Calculated properties

According to PBEsol ΔSCF on r2SCAN+rVV10 geometries, a surface O atom (bonded to H and Si, and to Mo of the adsorbate; donating an H bond to O; 0.3 Å below the adsorbate-free surface's top heavy atom) beside intact adsorbed MoOCl4 on hydroxylated α-cristobalite SiO2(101) (single silanols, 4.9 OH/nm²) (surface coverage 0.61 nm⁻²) (remark: its lab check passed, but had no case like this) has an O 1s core-level binding energy (CLBE, from the surface's pre-adsorption vacuum level, aligned to one measured peak) of 538.60 eV and an O 1s relative binding energy (substrate line set to zero) of 0.66 eV. At the PBEsol ΔSCF on r2SCAN+rVV10 geometries level, an O atom (in a molecule with no bond to the surface; bonded to H and O; accepting an H bond from O, donating an H bond to O; one of 2 alike) of intact adsorbed H2O2 on Al2O3 (amorphous, 7.2 surface OH per nm²) (surface coverage 0.90 nm⁻²) (remark: one small patch, and a learned potential made the glass; the surface is metastable, as it has a lower form; less sure, as electrons probably drifted into a level that the hole pulls down) shows an O 1s core-level binding energy (CLBE, from the surface's pre-adsorption vacuum level, aligned to one measured peak) of 538.57 eV and an O 1s relative binding energy (substrate line set to zero) of 2.52 eV. At the HSE06 ΔSCF on r2SCAN+rVV10 geometries level, a surface O atom (bonded to H and 2 Hf, and to Hf of the adsorbate; 0.5 Å below the adsorbate-free surface's top heavy atom) beside reacted HfBr4 (split into Br3Hf (on Hf and O) and Br (on Hf)) on hydroxylated (-111) face of monoclinic-phase HfO2 bearing 2.3 terminal and 2.3 bridging OH groups per square nanometer (surface coverage 0.76 nm⁻²) (remark: its lab check passed, but had no case like this; other products may be lower) shows an O 1s core-level binding energy (CLBE, from the surface's pre-adsorption vacuum level, aligned to one measured peak) of 537.52 eV and an O 1s relative binding energy (substrate line set to zero) of 2.32 eV.